- Ca₃Ag₃AsP₂ (space group No. 189): DFT-PBEsol bulk modulus K 76 GPa
- NbOBrI (space group No. 5): MACE-MPA-0+D3(BJ) (machine-learned potential) bulk modulus K 32 GPa
- Rb₄MoSe₃S (space group No. 160): PET-OMat-S (machine-learned potential) bulk modulus K 12 GPa
- ordered PbSe₀.₈Te₀.₂ (space group No. 12): PET-OMat-S (machine-learned potential) bulk modulus K 42 GPa
- CdZnAl3GaO8 (space group P-1): MACE-MPA-0 (machine-learned potential) bulk modulus K 183 GPa
- HfGeSi₄N₈ (space group No. 6): MACE-MPA-0 (machine-learned potential) bulk modulus K 192 GPa
- PbSiGe₂ (space group No. 160): PET-MAD-S 1.6 (machine-learned potential) bulk modulus K 55 GPa
- rock-salt LiBr (space group Fm-3m): DFT (LDA) bulk modulus K 33 GPa; vs measured: bulk modulus = 24.1 GPa (ultrasonic)
- ordered AlP₀.₂As₀.₈ (space group No. 44): PET-MAD-S 1.6 (machine-learned potential) bulk modulus K 70 GPa
- BaCa₅ (space group No. 12): DFT-PBE bulk modulus K 15 GPa
- Sc3Al2N5 (space group Immm): PET-OMat-S (machine-learned potential) bulk modulus K 210 GPa
- ordered In₀.₅Al₀.₅As₀.₅Sb₀.₅ (space group No. 6): DFT-r2SCAN bulk modulus K 56 GPa
- MgZn4O5 (space group R3m): PBEsol+D3(BJ) bulk modulus K 142 GPa
- Nb₃Mo₃Al₂ (space group No. 25): DFT-PBEsol bulk modulus K 204 GPa
- MnFe₂Co₂ (space group No. 71): PET-OMat-S (machine-learned potential) bulk modulus K 94 GPa
- ordered Mg₀.₅Zn₀.₅SiO₃ (space group No. 8): MACE-MPA-0 (machine-learned potential) bulk modulus K 77 GPa